Formula	Space group	System	Method	Remark	Surface energy per unit area [J/m²]
Ca4Al6O13	I-43m	(321) surface	r2SCAN+rVV10	may be polar	1.6
MgAg<sub>7</sub>Zn<sub>4</sub>	#65	(001) slab	r2SCAN	-	1.0
GdMg<sub>2</sub>Cu	#63	(023) slab	r2SCAN	-	1.1
ordered Hf<sub>0.75</sub>Ti<sub>0.25</sub>SnO<sub>3</sub>	#6	(031) slab	r2SCAN	-	0.9
MnCo<sub>3</sub>Si<sub>4</sub>	#146	(10-11) slab	r2SCAN	-	1.9
ordered Sc<sub>1.5</sub>Ga<sub>0.5</sub>N	#194	(0001) slab	r2SCAN+rVV10	-	2.2
DyCoSi<sub>2</sub>	#63	(131) slab, spin-restricted	r2SCAN	-	1.5
K<sub>4</sub>Hf<sub>5</sub>O<sub>12</sub>	#164	(10-12) slab	r2SCAN	-	1.1